{"compound": "wurtzite GaAs", "space_group": "P63mc", "system": "(11-20) surface, 8.0 Å film", "method": "HSE06@PBE", "electron affinity [eV]": 3.5, "lab value": "GaAs (cubic, F-43m): electron affinity = 4.07 eV"}
{"compound": "carbon", "system": "germanium on a lattice site (Ge(C)) in a sheet, substituted fraction x = 1/32", "method": "RPBE", "electron affinity [eV]": 4.0}
{"compound": "GeSiO4", "space_group": "I41md", "system": "(110) surface, 4.3 Å film", "method": "DFT-PBE", "electron affinity [eV]": 5.4}
{"compound": "Sn3Ge5S3Se5", "space_group": "Pm", "system": "sheet, 2 layers", "method": "HSE06@PBE", "remark": "doubtful", "electron affinity [eV]": 3.8}
{"compound": "ordered Hf₀.₅Ti₀.₅O₂(100)", "space_group": "I4̄m2, no. 119", "system": "film thickness 7.8 Å", "method": "HSE03", "electron affinity [eV]": 3.5}
{"compound": "LaAlO3", "space_group": "I4/mcm", "system": "(100) surface, 8.1 Å film", "method": "PBE+D3(BJ)", "electron affinity [eV]": 2.4}
{"compound": "ordered Sc₀.₂₅Al₀.₇₅N(010)", "space_group": "Cm, no. 8", "system": "film thickness 6.4 Å", "method": "optB88-vdW", "electron affinity [eV]": 2.5}
{"compound": "RbSbF6", "space_group": "R-3", "system": "(11-20) surface, 11.6 Å film", "method": "DFT (LDA)", "electron affinity [eV]": 4.9}
{"compound": "MgO", "space_group": "Fm-3m", "system": "(110) surface, 8.9 Å film", "method": "DFT-PBEsol", "electron affinity [eV]": 2.6, "lab value": "MgO (Fm-3m): electron affinity = 1 eV"}
{"compound": "BiSbSeTe₂", "space_group": "R3m, no. 160", "system": "2D sheet, 2L", "method": "PBEsol+D3", "remark": "doubtful", "electron affinity [eV]": 4.7}
{"compound": "Sb2SeTe2", "space_group": "R3m", "system": "sheet, 1 layer", "method": "HSE06@PBE", "remark": "doubtful", "electron affinity [eV]": 3.8}
{"compound": "CdZn₄SSe₄(100)", "space_group": "Imm2, no. 44", "system": "film thickness 8.2 Å", "method": "PBE+D3", "electron affinity [eV]": 3.8}